First-principles data

1. Ba2InO3Br (P4/nmm), +2% biaxial strain in the (001) plane: r2SCAN+D3(BJ) theoretical smallest direct gap 2.873 eV
2. K2GeClBr3 (Immm), keeping the Rb2GeClBr3 lattice: WC theoretical smallest direct gap 1.279 eV
3. magnesium zinc oxide Mg3ZnO4 (P3m1): DFT-LDA theoretical smallest direct gap 2.122 eV
4. AgNCO (P2_1/m): HISS theoretical smallest direct gap 5.337 eV
5. chalcopyrite BeSiAs2: DFT-LDA theoretical smallest direct gap 0.864 eV
6. calcium hafnium oxide CaHfO3 (R-3): HSE06 hybrid DFT theoretical smallest direct gap 6.822 eV, energy relative to the Imma structure 0.840 meV/atom
7. lithium strontium selenide Li2SrSe2 (P-3m1): GW (G0W0@r2SCAN) theoretical smallest direct gap 4.869 eV
8. rubidium yttrium thallium sulfide RbY2TlS4 (P-6m2): vdW-DF-C09 theoretical smallest direct gap 2.710 eV
9. AgBSe2 (Cc): DFT (PBEsol) theoretical smallest direct gap 1.372 eV
10. gallium aluminum nitride GaAlN2 (P4/mmm), +3% strain applied along the [100] axis: HSE06 hybrid DFT theoretical smallest direct gap 3.047 eV
11. PbB2SnO6 (R-3), +2% strain applied along the [0001] axis: HSE06 hybrid DFT theoretical smallest direct gap 5.603 eV
12. AgCuGa2Te3S (Cm), (001)-plane biaxial strain: -1.5%: HISS theoretical smallest direct gap 1.075 eV, energy relative to the unstrained cell 2.855 meV/atom, mean in-plane stress, positive in tension -1.172 GPa